First-principles data

Calculations on C4H6O2N2 (space group P2_1/c) with r2SCAN+rVV10 yield an electron DOS mass mde of 4.3 m_e, a conduction-band effective DOS at 300 K of 2.3e+20 cm^-3, an energy separation to the next conduction band of 0.00 eV, an effective mass of holes of 1.7 m_e, a valence-band density-of-states effective mass of 3.0 m_e and an effective density of states at the valence band edge at 300 K of 1.3e+20 cm^-3.
Calculations on LiRb5Sb2 (space group P6_3/mmc) with r2SCAN+rVV10 yield an electron DOS mass mde of 0.19 m_e, a conduction-band effective DOS at 300 K of 2.1e+18 cm^-3, an energy separation to the next conduction band of 0.68 eV, an effective mass of holes of 3.1 m_e, a valence-band density-of-states effective mass of 5.9 m_e and an effective density of states at the valence band edge at 300 K of 3.6e+20 cm^-3.
Calculations on Tl5IF4 (space group C2/m) with r2SCAN+rVV10 yield an electron DOS mass mde of 0.59 m_e, a conduction-band effective DOS at 300 K of 1.1e+19 cm^-3, an energy separation to the next conduction band of 1.25 eV, an effective mass of holes of 1.1 m_e, a valence-band density-of-states effective mass of 5.4 m_e and an effective density of states at the valence band edge at 300 K of 3.1e+20 cm^-3.
With r2SCAN+U, we obtain for FeOF (space group P4_12_12) an electron DOS mass mde of 8.9 m_e, a conduction-band effective DOS at 300 K of 6.7e+20 cm^-3, an energy separation to the next conduction band of the same spin of 0.02 eV, an effective mass of holes of 2.9 m_e, a valence-band density-of-states effective mass of 7.9 m_e and an effective density of states at the valence band edge at 300 K of 5.6e+20 cm^-3.